r²SCAN run on Sm-type yttrium finished: NN Y–Y separation = 3.59 Å
r2SCAN+U run on CsRa2Ni2F9 (space group R3m, #160) finished: 300 K effective density of valence-band states NV = 2.1e+21 per cm³, E(VB) − E(VB−1) in the spin channel of the valence-band maximum = 0.00 eV, splitting between the highest spin-up and highest spin-down valence states = 0.07 eV
r²SCAN run on Eu2BiInO7 (space group Imma, #74) finished: effective mass of electrons = 8.10 m_e
r²SCAN run on Y2Ru12Si7 (space group P-6, #174) finished: Y-4d N(EF) per eV per Y atom = 0.47, Ru-4d N(EF) per eV per Ru atom = 1.28, Si-3p N(EF) per eV per Si atom = 0.19
r²SCAN run on SrPd2GaGe (space group P4/nmm, #129) finished: lightness (L*) = 86, CIELAB a* = -6, CIELAB b* (+ yellow, − blue) = 16, CIE 1976 a,b chroma = 17
r2SCAN+U run on CsFe2P5O16 (space group Pc, #7) finished: single-crystal elastic constant C46 = -3.6 GPa
r²SCAN run on Cr3SnS8 (space group R-3m) finished: occupied S 3p band centre relative to EF = -2.61 eV
r2SCAN+U+rVV10 run on NaNi4(CO3)3(OH)3·3H2O (space group P63, #173) finished: single-crystal elastic constant C11 = 114 GPa, single-crystal elastic constant C12 = 50.1 GPa, single-crystal elastic constant C13 = 45.1 GPa, single-crystal elastic constant C33 = 125 GPa, single-crystal elastic constant C44 = 45.8 GPa
r²SCAN run on Sc2Pd5Ag (space group Pbam, #55) finished: ε2 at 0.5 eV excluding the intraband (Drude) term = 8.7, ε2 at 0.75 eV excluding the intraband (Drude) term = 3.6, ε2 at 1 eV excluding the intraband (Drude) term = 2.1, ε2 at 1.25 eV excluding the intraband (Drude) term = 6.0, ε2 at 1.5 eV excluding the intraband (Drude) term = 18, ε2 at 2 eV excluding the intraband (Drude) term = 33
r²SCAN run on Sr3Zn4Si4 (space group Immm, #71) finished: B0 = 62 GPa
r²SCAN run on La2Pt8Ge (space group Amm2, #38) finished: ε2 at 3 eV excluding the intraband (Drude) term = 14, ε2 at 5 eV excluding the intraband (Drude) term = 7.2
r²SCAN run on NaLaCu2P2 (space group P-3m1, #164) finished: product of resistivity and electron mean free path along the least favourable axis = 112 ×10⁻¹⁶ Ω m²
r²SCAN run on YZrNi2 (space group P21/m, #11) finished: plasma frequency ωp = 3.18 eV, rms band velocity at the Fermi level = 3.19 ×10⁵ m/s, ρλ = 16.7 ×10⁻¹⁶ Ω m², ωp,min = 2.62 eV, plasma frequency along the direction where it is highest = 3.56 eV, ρλ along the most favorable axis = 14.2 ×10⁻¹⁶ Ω m²
r2SCAN+rVV10 run on KNa2Mg2H7 (space group I4/mmm, #139) finished: minimum Mg–H interatomic distance = 1.94 Å, minimum Na–H interatomic distance = 2.21 Å, minimum K–H interatomic distance = 2.74 Å
HSE06 run on EuMg5Bi2Sb2 (space group P-3m1, #164) finished: calculated band-gap energy = 0.50 eV
r²SCAN run on strontium indium sulfide (space group Cmcm, #63) finished: hole effective mass along a = 1.1 m_e, mh* along c = 2.0 m_e, b-axis hole mass mh,b = 2.5 m_e